Calculated properties

r2SCAN meta-GGA gives the (0 0 1) facet of Ag₂Zr [I4/mmm, no. 139] (terminated by Ag over Zr) a mean of the two principal surface stresses (tension positive) of 3.4 N/m.
r2SCAN meta-GGA gives the (1 0 0) facet of BiO₁₁Sr₂V₃ [P1̄, no. 2] (terminated by half a plane of O over O, half a plane of O and V) a γ_surf of 0.5 J m-2.
r²SCAN with HSE06 band edges predicts that the point defect Cl(O) in RbOH·H₂O [Cmc2₁, no. 36] (4a position (0, 0.16, 0.49), optimal growth conditions for forming this defect) has an E_f(q = +1, E_F = E_VBM) of -2.21 eV and an E_f(q = -1, E_F = E_VBM) of 5.87 eV.
PBE0 gives the v(Hf)-Hᵢ associate in zircon-type hafnium orthosilicate (remark: the host may rearrange around v_Hf–H_i(+2); the host may rearrange around v_Hf–H_i(+1)) a (2+/1+) level relative to the valence band maximum of 1.03 eV.
HSE06 hybrid DFT gives O vacancy in aragonite CaCO3 [Pnma] (site 8d at 0.09 0.03 0.82) a (1−/2−) level relative to the valence band maximum of 5.49 eV and a (1−/2−) level's depth below the conduction band minimum of 0.72 eV.
r²SCAN with HSE06 band edges gives Cr on Bi's site in BaBiBS4 [C2/m] a (3+/2+) level relative to the valence band maximum of 0.71 eV, a (3+/2+) level's depth below the conduction band minimum of 2.07 eV, a (2+/0) level relative to the valence band maximum of 1.04 eV, a (2+/0) level's depth below the conduction band minimum of 1.74 eV, a (0/1−) level relative to the valence band maximum of 1.66 eV and a (0/1−) level's depth below the conduction band minimum of 1.13 eV.
r²SCAN+rVV10 predicts that the (1 0 1) facet of rubidium tetrathiomolybdate [Pnma, no. 62] (terminated by Rb over 2 S, S, Mo, Rb, RbS₂ and S) has a γ_surf of 0.3 J m-2.
r²SCAN+rVV10 with HSE06 band edges gives the point defect F(O) in C₁₆H₁₄N₄O₆ [P2₁/c, no. 14] (4e site (0.17, 0.14, 0.02), in equilibrium with the decomposition products of the host) an E_f(q = +1, E_F = E_VBM) of 0.85 eV, an E_f(q = 0, E_F = E_VBM) of 2.62 eV and an E_f(q = -1, E_F = E_VBM) of 3.86 eV.
r2SCAN meta-GGA predicts that a random solid solution of Ti₀.₅Cr₁.₅GeC [P6₃/mmc, no. 194] has a mean first-shell distance R for Ti–C pairs of 2.11 Å and a mean first-shell distance R for Cr–C pairs of 2.03 Å.
r2SCAN meta-GGA gives the (0 1 0) facet of CuF₆Ge [P1̄, no. 2] (terminated by F over 2 F, from the bulk band edges) an electron affinity (EA) of 7.4 eV.
r²SCAN with HSE06 band edges predicts that the point defect Ba(Rb) in BiCr₄O₁₄Rb [P2₁/c, no. 14] (remark: further charges may be stable) has a (1+/0) level relative to the valence band maximum of 2.51 eV and a (1+/0) level's depth below the conduction band minimum of 0.91 eV.
r²SCAN with HSE06 band edges gives the point defect Al(Si) in barium disilicate [Pnma, no. 62] a number of unpaired electrons in the +1 charge state of 0.00, a number of unpaired electrons in the 0 charge state of 1 and a number of unpaired electrons in the -1 charge state of 0.00.
HSE06 hybrid DFT gives the Al(Hf)-Mg(Hf) associate in ferroelectric orthorhombic hafnia (remark: the host may rearrange around Al_Hf–Mg_Hf(0); shallow levels aren't counted) a highest stable charge state q_max of 0 e.
r²SCAN+rVV10 with HSE06 band edges gives the point defect F(Te) in defect chalcopyrite zinc gallium telluride (in the growth environment that most promotes this defect) (remark: further charges may be stable) an E_f(q = +1, E_F = E_VBM) of 0.95 eV and an E_f(q = -1, E_F = E_VBM) of 2.75 eV.
r²SCAN+rVV10 gives a self-trapped hole polaron in ordered InAs₀.₂₅P₀.₇₅ [P4̄3m, no. 215] (remark: no self-trapped carrier was found) a polaron self-trapping energy of 0.00 eV.
r²SCAN with HSE06 band edges gives the point defect Mg(La) in La₆O₁₂W [R3̄, no. 148] (in the growth environment that most promotes this defect) an E_f(q = +2, E_F = E_VBM) of 0.11 eV, an E_f(q = +1, E_F = E_VBM) of 0.82 eV, an E_f(q = 0, E_F = E_VBM) of 2.38 eV and an E_f(q = -1, E_F = E_VBM) of 3.44 eV.
r2SCAN meta-GGA gives the (100) surface of BaZnP2O7 [P-1] (ending in O over O and BaZnO, from the bulk band edges) a VBM depth below vacuum of 7.2 eV.
r²SCAN+rVV10 with HSE06 band edges gives the point defect Hᵢ in ordered ZnTe₀.₅Se₀.₅ [P3m1, no. 156] (in the growth environment that most promotes this defect) an E_f(q = +1, E_F = E_VBM) of 1.46 eV and an E_f(q = -1, E_F = E_VBM) of 2.94 eV.
r2SCAN meta-GGA gives the (110) surface of SnGeO4 [Cmmm] (ending in O over Ge, from the bulk band edges) an electron affinity (EA) of 6.2 eV.
r2SCAN meta-GGA predicts that AgCaO₄V [Pnma, no. 62] has a ΔE_f of -2.4 eV per atom.
HSE06 hybrid DFT predicts that Mg on Na's site in NaLaGa4S8 [Fddd] has a (1+/0) level relative to the valence band maximum of 3.13 eV and a (1+/0) level's depth below the conduction band minimum of 0.10 eV.
r²SCAN+rVV10 with HSE06 band edges gives the point defect v(Bi) in BiPSr₂Zn [P2₁/m, no. 11] (in the growth environment that most promotes this defect) a defect formation energy at mid-gap of 2.57 eV.
r2SCAN meta-GGA predicts that the neutral point defect v(B) in B₁₂Ba₇Ir₁₂ [R3̄m, no. 166] (Wyckoff position 18f (0.44, 0, 0), in the B-rich limit) has an unrelaxed defect formation energy of 2.43 eV and a net magnetic moment change Δμ of 0.0 μ_B.
HSE06 hybrid DFT gives HfS₄Sn [P2/m, no. 10] a calculated band gap of the monolayer of 1.20 eV.
r2SCAN meta-GGA predicts that the (0 0 1) facet of B₂LaRhRu₂ [Cmmm, no. 65] (terminated by half a plane of LaB₂ over Ru₂Rh) has a mean of the two principal surface stresses (tension positive) of -0.3 N/m.
r2SCAN meta-GGA gives the (100) surface of Zr4Co3Rh [Pm] (ending in ZrCo over Co) a workfunction of 3.8 eV.
r2SCAN meta-GGA gives the (001) surface of YRhGe2 [Immm] (ending in 2 Ge over 2 Rh) a workfunction of 4.7 eV.
r2SCAN meta-GGA gives the (112̄1) facet of GaMgNd [P6̄2m, no. 189] (terminated by 2 Ga over 2 Nd and, on the other side, terminated by MgGa over Nd) an averaged surface energy E_surf of 1.09 J m-2 and an average isotropic surface stress (positive = tensile) of 0.8 N/m.
HSE06 hybrid DFT gives the (0 0 1) facet of barium metatantalate [Pmma, no. 51] (terminated by 2 O over Ta₂O₂, from the bulk band edges) a VBM depth below vacuum of 7.4 eV.
r2SCAN meta-GGA predicts that the neutral point defect Va(Ag) in α-silver orthovanadate (4a site (0, 0, 0), Ag-rich conditions) has a defect formation energy of 0.7 eV.
r²SCAN with HSE06 band edges predicts that La on Sr's site in Sr6Al7O16F [I-42d] (site 8c at 0 0 0.3, in the growth that favours it most) (remark: further charges may be stable) has a defect formation energy at mid-gap of -1.36 eV.
r²SCAN with HSE06 band edges predicts that the point defect Hᵢ in zinc rhodium oxide [Fd3̄m, no. 227] has a PL band width W(300 K) for hole capture by the 0 state of 0.42 eV.